With r²SCAN, we obtain for LaYNi₂Al₄ in Amm2, orthorhombic a width of the hyperbolic frequency range of 0.00 eV and a mean imaginary part of the interband dielectric function from 800 to 2500 nm of 28.